{"formula": "NbTiSi", "sg": "I4/mmm", "case": "on the lattice of ZrTiSi", "xc": "PET-OMat-S (machine-learned potential)", "min. optical phonon freq. at Γ (imag. as negative) [1/cm]": 107.0}
{"formula": "YGeS", "sg": "P4/nmm", "xc": "HSE06", "calculated band gap [eV]": 0.00}
{"formula": "CsZn4P2As", "sg": "P4/mmm", "xc": "HSE06", "elastic constant C13 [GPa]": 16.66, "elastic constant C33 [GPa]": 55.14, "elastic constant C44 [GPa]": 16.98, "Voigt-Reuss-Hill Poisson ratio ν_VRH": 0.239, "longitudinal wave velocity of the polycrystalline aggregate [km s⁻¹]": 3.793, "polycrystalline transverse sound velocity [km s⁻¹]": 2.220}
{"formula": "MgHfPtZn", "sg": "F-43m", "case": "-1.5% biaxial strain in the (001) plane", "xc": "r²SCAN", "cell volume per atom [Å^3/atom]": 16.8}